{"formula": "NiGa2Se4", "sg": "I-42m", "xc": "PBEsol", "electronic density of states near the Fermi level (within about 0.4 eV) [states/eV per atom]": 0.664, "max. Γ phonon freq. (computed cell) [cm-1]": 261.9, "maximum local spin moment [μB]": 0.750}
{"formula": "YGe", "sg": "P21/m", "xc": "PBEsol", "electronic density of states near the Fermi level (within about 0.4 eV) [states/eV per atom]": 0.510, "max. Γ phonon freq. (computed cell) [cm-1]": 214.4}
{"formula": "Zr8Co2NiPt", "sg": "P422", "xc": "HSE06", "electronic density of states near the Fermi level (within about 0.4 eV) [states/eV per atom]": 0.846, "VRH shear modulus G [GPa]": 16.70, "polycrystalline Young's modulus (Hill) [GPa]": 47.85, "elastic stiffness coefficient c11 [GPa]": 169.4, "elastic stiffness coefficient c12 [GPa]": 166.7, "elastic stiffness coefficient c13 [GPa]": 70.80}
{"formula": "ordered PdSe0.75S1.25", "sg": "P3m1", "xc": "rVV10", "electronic density of states near the Fermi level (within about 0.4 eV) [states/eV per atom]": 0.387}